{"formula": "zinc-blende GaAs", "sg": "F-43m", "case": "Mg on Ga's site next to a vacancy of As, charge +1, spin 1/2, about C3v symmetry, nucleus: As with 4 Ga at 2.43 to 2.49 Å, 2.43 Å from the atom with the most spin, mean of 3 alike", "xc": "r2SCAN on HSE06 geometries", "remark": "this charge is never the stable one; not fully relaxed; the isotropic part lacks core polarization; in a test radical the isotropic part was over 25% off the all-electron value", "isotropic ⁷⁵As hyperfine coupling a [MHz]": 2.83, "axial ⁷⁵As hyperfine coupling b (A∥ = a + 2b) [MHz]": 6.42}